Calculations on a Zn atom (bonded to 4 O; 2.51 Å from the defect) at interstitial H (charge +1; as a hydroxyl; nearest metals Zn at 2.5 Å, Zn at 2.7 Å, Zn at 2.8 Å, In at 2.9 Å and Ga at 3.6 Å) in amorphous In-Ga-Zn oxide (In:Ga:Zn = 4:2:3) with DFT (r2SCAN) (remark: such values missed their lab check; a learned potential made the glass) yield a quadrupole coupling C_Q of ⁶⁷Zn of 25.7 MHz and a field-gradient asymmetry η of 0.50.
With r²SCAN-D4//PBE0-D3(BJ), we obtain for the gas-phase reaction Ga(acac) → Ga + acac (acac: acetylacetonato) (remark: not checked against measurements) a bond dissociation enthalpy at 298 K of 418.6 kJ/mol.
With DFT-PBEsol, we obtain for antipolar o-HfO2 (Pbca) with 6.25% Fe cation substitution compensated by 1.56% vacancies on the O sublattice (fully relaxed, single Hf30Fe2O63 SQS) (remark: not checked against measurements) a shortest edge of the pseudocubic cell of 4.985 Å, a middle edge of the pseudocubic cell of 5.049 Å and a longest edge of the pseudocubic cell of 5.201 Å.
With HSE06 + Boltzmann transport with a constant mean free path, we obtain for SrPtGe3 (space group I4mm) (r2SCAN structure) (remark: not checked against measurements) a transverse orbital magnetoresistance Δρ/ρ (averaged over three axes, with field times mean free path at 100 T nm) of 1.6 %, a transverse orbital magnetoresistance Δρ/ρ (averaged over three axes, with field times mean free path at 1000 T nm) of 39 %, a longitudinal orbital magnetoresistance Δρ/ρ (averaged over three axes, with field times mean free path at 100 T nm) of 0.64 % and a longitudinal orbital magnetoresistance Δρ/ρ (averaged over three axes, with field times mean free path at 1000 T nm) of 13 %.
With r²SCAN+rVV10//rev-vdW-DF2, we obtain for CHCC adsorbed on Ni(111) (remark: the same calculation in rev-vdW-DF2 missed its lab check) a formation energy (against CH4(g) and H2(g)) of 4.86 eV.
With TASK on r²SCAN geometries, we obtain for GaAs:Mg (F-43m, [Mg] = 1.4×10²¹ cm⁻³, 6.25% of the Ga sublattice) (periodic neutral impurities, r2SCAN lattice of the undoped host, spin-orbit coupling neglected) (remark: not checked against measurements) a Fermi level below the valence band edge (undoped host with as many holes in rigid bands) of 0.364 eV and a density of states at the Fermi level (undoped host with as many holes in rigid bands) of 6.1e+21 per eV per cm³.
With DFT (LDA), we obtain for LaScO3 with the perovskite structure ((001) epitaxial film at a biaxial misfit strain of +3%, P21/m phase, pseudocubic axes chosen so that a ≤ b) (remark: the same calculation in PBEsol on the r2SCAN+rVV10 structure missed its lab check) an optical permittivity along a of 5.13, an optical permittivity along b of 4.96 and an optical permittivity along c of 5.13.
With r²SCAN+SOC + Boltzmann transport with a constant mean free path, we obtain for TaPd (space group P4/nmm) (r2SCAN structure) (remark: not checked against measurements) a transverse orbital magnetoresistance Δρ/ρ (averaged over three axes, with field times mean free path at 100 T nm) of 0.90 %, a transverse orbital magnetoresistance Δρ/ρ (averaged over three axes, with field times mean free path at 1000 T nm) of 28 %, a longitudinal orbital magnetoresistance Δρ/ρ (averaged over three axes, with field times mean free path at 100 T nm) of 0.21 % and a longitudinal orbital magnetoresistance Δρ/ρ (averaged over three axes, with field times mean free path at 1000 T nm) of 7.6 %.
Calculations on the reaction Rh(acac)(cod)* → Rh(cod)* + acac* on Rh(111) precovered with 10.2 H per nm² (1.57 nm² cell, acac: acetylacetonate, cod: 1,5-cyclooctadiene) with harmonic transition-state theory on r²SCAN+rVV10//rev-vdW-DF2 (remark: the same calculation in rev-vdW-DF2 missed its lab check on clean surfaces' barriers; any barrier to entering the layer is left out; DFT didn't follow the whole path; the slab's lower magnetic state isn't used; may be too fast, as any rise to the separated fragments isn't counted) yield a log10 of the reaction probability per collision from the gas (300 °C, if the layer doesn't block it) of 0.0.
With ωB97M-V//PBE0-D3(BJ), we obtain for the gas-phase reaction [RhCl(PF3)2]2 → 2 RhCl(PF3)2 (remark: not checked against measurements) a dissociation enthalpy at 298 K of 238.0 kJ/mol, a Gibbs energy of reaction at 298 K and 1 bar of 170 kJ/mol, a Gibbs energy of reaction at 500 K and 1 bar of 122 kJ/mol and a Gibbs energy of reaction at 700 K and 1 bar of 75 kJ/mol.
With LAK + Landauer transport, we obtain for the (41-54) twin interface in hcp Ru (remark: the same calculation in r2SCAN missed its lab check) a specific resistance of 0.632 fΩ m², a mean electron reflection probability of 50.5 % and a Landauer conductance per area of 0.7991 ×10¹⁵ S/m².
Calculations on Ge-Ge bond oxidation by aqueous peracetic acid (Ge cluster model Ge(GeH3)F2-GeH3) (3 extra explicit H2O, [etchant] = 1 M, multistep oxidation pathway) with ωB97M-V/C-PCM//B3LYP-D4 (remark: this method missed its lab check) yield a Gibbs energy of the reactant complex relative to the separated reactants (25 °C) of 21.1 kJ/mol, a Gibbs energy of the intermediate relative to the separated reactants (adduct, 25 °C) of 53.5 kJ/mol, a Gibbs energy of the second transition state relative to the separated reactants (Ge-O forms, Ge-Ge breaks and O-O breaks, 25 °C) of 122.4 kJ/mol and a Gibbs energy of the product complex relative to the separated reactants (25 °C) of -343.1 kJ/mol.